half-Heusler TiNiSb by r2SCAN -> shear modulus 66 GPa, Young's modulus 169 GPa
8H-barium manganite by HSE06 (remark: without scattering by spins) -> lattice thermal conductivity along a at 300 K by the Boltzmann equation in HSE06 3.36 W/(m K), lattice thermal conductivity along b at 300 K by the Boltzmann equation in HSE06 3.36 W/(m K), lattice thermal conductivity along c at 300 K by the Boltzmann equation in HSE06 4.39 W/(m K), mean lattice thermal conductivity with one isotope of each element at 300 K by the Boltzmann equation in HSE06 3.75 W/(m K), lattice thermal conductivity in its best direction at 300 K by the Boltzmann equation in HSE06 4.39 W/(m K)
zinc-blende InSb (space group F-43m), temperature: 300 by Boltzmann equation in r²SCAN+rVV10 -> mean lattice thermal conductivity in r2SCAN with dispersion forces at 300 K 15.7 W/(m K), lattice thermal conductivity in its worst direction at 300 K by the Boltzmann equation in r2SCAN 15.75 W/(m K), ratio of the best direction's lattice thermal conductivity to the worst's at 300 K by the Boltzmann equation in r2SCAN 1.00, mean width of the phonons, as a share of their frequency, at 300 K by the Boltzmann equation in r2SCAN 1.00 %, share of the lattice thermal conductivity that is tunnelling between modes at 300 K by the Boltzmann equation in r2SCAN 1.00 %; vs measured: thermal conductivity = 16 W/(m K) (300 K, lattice part)
Cd1 Te5 Zn4 (space group I-4, #82) by HSE06 -> theoretical least direct gap 2.06 eV
calcium gadolinium aluminate (space group Aem2, #39) by r2SCAN -> largest atomic moment 6.85 μB, magnetisation 0.00 T, lead of parallel spins over the best other order -1.1 meV per magnetic atom
Hf2 Nb1 Te2 (space group I4/mmm, #139) by optB86b-vdW -> magnetic moment 0.00 μB per atom
K2Zn5As4 (space group Cmcm) by HSE06 -> theoretical band gap 1.08 eV
Nb4 Zr1 (space group C2/m, #12) by r²SCAN, for the best-conducting or the mean polarisation (remark: above a zero of ε1 at 3.96 eV that is too damped to count) -> energy of the lowest plasmon for the best-conducting or the mean polarisation 10.28 eV